DFT results

[HSE06] Tl2Zr(BO3)2 (R-3m, no. 166): calculated minimum direct band gap = 4.78 eV